Simulation summary

| Compound | Symmetry | System | Functional | Remark | Theoretical band-gap energy [eV] |
|---|---|---|---|---|---|
| InMnAsSe | R3m, #160 | - | r2SCAN | not the ground state | 0.48 |
| C$_5$H$_5$ClIN | P2$_1$/m, #11 | -0.75% axial strain in the [001] direction | GW (G0W0@r2SCAN) | - | 4.65 |